Y2Mn3P4 (space group P-3m1, No. 164) by r2SCAN+rVV10 -> formation energy -1.08 eV atom⁻¹
Ga2SnO3 (space group Pm, No. 6) by r2SCAN+rVV10 -> magnetic moment per atom 0.00 Bohr magnetons per atom
Fe3Mo2O9 (space group P21) by r2SCAN+U -> incompressibility 158 GPa
GeReSeS2 (space group P21/c) by vdW-DF-cx -> volume per atom 19.6 Å3/atom
TaNiB(001) surface (space group Pnma, No. 62), no spin by r²SCAN -> surface energy σ 3.47 J m⁻²
LaMoN3 (space group C2/c, No. 15) by DD-RSH-CAM with spin-orbit coupling -> calculated smallest vertical gap relative to the band gap E_g, both from DD-RSH-CAM 0.05 eV
CuZnO2 (space group C2/m, No. 12) by r²SCAN -> maximum local magnetic moment 0.62 μB, magnetization 0.00 T, energy change from FM to the most stable non-FM ordering -15 meV per magnetic atom
CaInO(AsO4) (space group P21/c, No. 14) by r2SCAN+U+rVV10 -> formation energy -2.23 eV atom⁻¹
CaLa2Te4 (space group I-42d, No. 122), start: r²SCAN by G0W0@r2SCAN -> minimum direct gap from r²SCAN-based G₀W₀ 2.29 eV, minimum direct gap minus fundamental gap from G0W0 on top of r2SCAN 0.00 eV
CaS3O9 (space group C2, No. 5) by derived from DFT (r2SCAN) -> starting DFT (r2SCAN) gap for G0W0 2.71 eV
SrB2O3(OH)2 (space group P21/c, No. 14) by optB86b-vdW -> magnetic moment per atom 0.00 Bohr magnetons per atom
Sr4Tc5O15 (space group P4/m) by r²SCAN -> maximum local magnetic moment 1.28 μB, magnetization 0.00 T, abs((N_↑ − N_↓)/(N_↑ + N_↓)) at E_F 0.00 %, energy change from FM to the most stable non-FM ordering -245 meV per magnetic atom
CuHfTaTe5 (space group P21/m, No. 11), no spin by r2SCAN+rVV10 -> volume per atom 27.8 Å3/atom
Hf3Ta2Al2Si (space group Cmcm), (110) surface by r²SCAN -> surface energy σ 2.33 J m⁻²
Zr2Nb5WFe11 (space group P-6m2, No. 187) by r²SCAN -> volume per atom 14.5 Å3/atom
Ti6Fe7Zn5 (space group R-3m, No. 166), no spin by r²SCAN -> formation energy 0.01 eV atom⁻¹
In2Ge3N4 (space group P21/m, No. 11) by r²SCAN -> volume per atom 16.1 Å3/atom
ThGaSi (space group I41md, No. 109) by the RPA on the bulk modulus (on r2SCAN's orbitals) -> B_0 (RPA) 112 GPa
Sr2Nb5O9 (space group P4/mmm, No. 123) by r2SCAN+DMFT at 600 K -> smaller of the magnetic-ion shares of the valence and conduction band edge states in DMFT, taken as 0 when no gap exists or a wide band sets it 0.00 %
ScAsS(101) surface (space group Pnma, No. 62) by r²SCAN -> surface energy σ 0.92 J m⁻²
PrZn3WN5 (space group Pna21, No. 33) by r²SCAN -> volume per atom 14.2 Å3/atom
LiMgZnCoMn2O8 (space group P212121) by r2SCAN+U -> shear elastic modulus 80 GPa, Young's modulus of elasticity 206 GPa
Co2TiGa (space group I4/mmm, No. 139), double counting: fixed, bands: r2scan, kelvin: 600 by r2SCAN+DMFT at 600 K with a fixed double counting -> smaller of the magnetic-ion shares of the valence and conduction band edge states in DMFT, taken as 0 when no gap exists or a wide band sets it 0.00 %
Ta2Co3Si (space group P63/mmc, No. 194) by r²SCAN -> incompressibility 266 GPa